1. PtAu2Zn in I-4m2: PBEsol incompressibility 187 GPa
2. Pt2CsFr3H4 in Amm2: BEEF-vdW volume 29.6 Å^3/atom
3. AuCs3Br2 in I4/mmm: r2SCAN volume 48.7 Å^3/atom
4. MgCN2 in P63/mmc: DD-RSH-CAM calculated band gap 6.47 eV
5. SrCaSb4 in P-1, +0.5% biaxial strain in the (001) plane: r2SCAN volume 31.3 Å^3/atom
6. SnZrBr8 in P2: optB88-vdW (remark: doubtful) directionally averaged hole effective mass (harmonic mean) 1.283 mₑ
7. Rb6OTe2 in P-3m1, on the lattice of Cs6OTe2: r2SCAN mean electronic dielectric constant ε∞ 3.625, orientationally averaged refractive index in the long-wavelength limit 1.904
8. ScAu2NiB in P4/mmm: r2SCAN electronic DOS in a window of about ±0.2 eV centered on the Fermi energy 0.548 states/eV per atom
9. SrLi2Se2 in P-3m1: mBEEF volume 23.1 Å^3/atom
10. GaRbBr2Cl in P-1: LDA (remark: doubtful) directionally averaged hole effective mass (harmonic mean) 1.797 mₑ
11. GaNi3Si2 in P6/mmm: HSE06 calculated band gap 0.00 eV
12. ordered InP0.4As0.6 in Imm2: PBEsol G_VRH 28.54 GPa, polycrystalline Young's modulus (Hill) 73.83 GPa, ν_VRH 0.293, HV (empirical estimate) 4.309 GPa, aggregate compressional wave velocity VP 4.298 km s⁻¹, polycrystalline transverse sound velocity 2.323 km s⁻¹
13. AlB2N3 in Cm, +2% biaxial strain in the (001) plane: LDA E_strain 11.29 meV per atom, mean in-plane stress (negative in compression) 10.33 GPa
14. Ir6Zn3ZrAl2 in Immm: N12 volume 14.1 Å^3/atom
15. HfTi3Ir4 in Imm2: PET-OMat-S (machine-learned potential) incompressibility 206 GPa
16. Sr2CuO4 in I4/mmm: HSE06 electronic DOS in a window of about ±0.2 eV centered on the Fermi energy 0.096 states/eV per atom